First-principles data

- β-Si3N4(0001) at a coverage of 6.0 F nm⁻² plus 6.0 NH nm⁻², reaction Si* + F* + SiH4(g) → SiH* + SiH3F(g) at a top Si atom (originally bonded to 3 N and 1 F), A = 1.50 nm² per surface cell: HSE06-D3(BJ)//r²SCAN+rVV10 (remark: not checked against measurements) energy of reaction for ligand uptake 0.37 eV
- a-HfF4, reaction Hf(CH3)3* + F* + Al(CH3)3(g) → Hf(CH3)4* + AlF(CH3)2(g) at a top Hf atom (originally bonded to 6 F), A = 1.39 nm² per surface cell: r²SCAN+rVV10 (remark: not checked against measurements; one site of one small amorphous model) energy of reaction for ligand uptake 1.06 eV
- amorphous HfO2 with 6.7×10¹⁴ F atoms/cm², reaction Hf* + F* + SiH4(g) → HfH* + SiH3F(g) at a top Hf atom (originally bonded to 5 F and 1 O), A = 1.19 nm² per surface cell: HSE06-D3(BJ)//r²SCAN+rVV10 (remark: not checked against measurements; one patch of a glass that a learned potential made; the surface is metastable, as it has a lower form) energy of reaction for ligand uptake 0.88 eV
- (101) facet of anatase TiO2, fluorinated with 10.3 F per nm², reaction Ti(CH3)2* + F* + CH4(g) → Ti(CH3)3* + HF(g) at a top Ti atom (originally bonded to 4 O and 2 F), A = 1.16 nm² per surface cell: RPBE//r²SCAN+rVV10 (remark: not checked against measurements; a state may be metastable) energy of reaction for ligand uptake 3.78 eV
- NiCl2 (10-14) surface, reaction Ni* + pyridine(g) → Ni(py)* (py = pyridine) at a top Ni atom (originally bonded to 5 Cl), A = 1.44 nm² per surface cell: ωB97M-V//r²SCAN+rVV10 (remark: not checked against measurements) energy of reaction for ligand uptake -1.42 eV
- HfF4 (100) surface, reaction Hf(C2H5)3* + F* + Zn(C2H5)2(g) → Hf(C2H5)4* + ZnF(C2H5)(g) at a top Hf atom (originally bonded to 6 F), A = 1.52 nm² per surface cell: HSE06-D3(BJ)//r²SCAN+rVV10 (remark: not checked against measurements) energy of reaction for ligand uptake 2.94 eV
- LaF3 (0001) surface, reaction La(CH3)2* + F* + Al(CH3)3(g) → La(CH3)3* + AlF(CH3)2(g) at a top La atom (originally bonded to 9 F), A = 1.33 nm² per surface cell: r²SCAN+rVV10 (remark: not checked against measurements) energy of reaction for ligand uptake 1.34 eV
- CoO (100) surface, no adsorbates, reaction Co(acac)* + Hacac(g) → Co(acac)2* + H* (on O) at a top Co atom (originally bonded to 5 O), A = 1.42 nm² per surface cell: HSE06-D3(BJ)//r²SCAN+rVV10 (remark: not checked against measurements) energy of reaction for ligand uptake -1.35 eV
- YF3 (010) surface, reaction Y* + NH3(g) → Y(NH3)* at a top Y atom (originally bonded to 8 F), A = 1.66 nm² per surface cell: HSE06-D3(BJ)//r²SCAN+rVV10 (remark: not checked against measurements) energy of reaction for ligand uptake -1.10 eV
- α-AlF3(01-12) at its fivefold site, reaction Al(py)* + pyridine(g) → Al(py)2* (py = pyridine) at a top Al atom (originally bonded to 5 F), 1.92 nm² cell: RPBE//r²SCAN+rVV10 (remark: not checked against measurements; a state may be metastable) energy of reaction for ligand uptake 1.36 eV
- fluorinated α-Al2O3(0001), with 15.3 F per nm², reaction Al* + F* + SiH4(g) → AlH* + SiH3F(g) at a top Al atom (originally bonded to 3 O and 3 F), 1.37 nm² cell: RPBE//r²SCAN+rVV10 (remark: not checked against measurements) energy of reaction for ligand uptake 0.71 eV
- β-ZrF4 (100) facet, reaction Zr* + F* + Htfac(g) → Zr(tfac)* + HF(g) (tfac = trifluoroacetylacetonate) at a top Zr atom (originally bonded to 6 F), A = 1.54 nm² per surface cell: ωB97M-V//r²SCAN+rVV10 (remark: not checked against measurements) energy of reaction for ligand uptake -0.95 eV
- a-SiO2, 1.4 free OH per square nanometre, reaction Si* + Hacac(g) → Si(acac)* + H* (on O) at a top Si atom (originally bonded to 4 O), A = 1.45 nm² per surface cell: RPBE//r²SCAN+rVV10 (remark: not checked against measurements; one patch of a glass that a learned potential made; the site is in a strained three-membered ring; the surface is metastable, as it has a lower form) energy of reaction for ligand uptake -0.20 eV
- GaF3(01-12), fivefold site, reaction Ga(hfac)* + F* + Hhfac(g) → Ga(hfac)2* + HF(g) at a top Ga atom (originally bonded to 5 F), A = 2.01 nm² per surface cell: ωB97M-V//r²SCAN+rVV10 (remark: not checked against measurements; a state may be metastable) energy of reaction for ligand uptake 0.52 eV
- a-AlOF, reaction Al* + NH3(g) → Al(NH3)* at a top Al atom (originally bonded to 4 F and 2 O), rebuilt surface structure, A_cell = 1.39 nm²: HSE06-D3(BJ)//r²SCAN+rVV10 (remark: not checked against measurements; a state may be metastable; one site of one small amorphous model) energy of reaction for ligand uptake -1.27 eV
- ScF3(100) surface at a six-coordinate site, reaction Sc(CH3)2* + F* + Al(CH3)3(g) → Sc(CH3)3* + AlF(CH3)2(g) at a top Sc atom (originally bonded to 6 F), A = 1.62 nm² per surface cell: RPBE//r²SCAN+rVV10 (remark: not checked against measurements) energy of reaction for ligand uptake 1.23 eV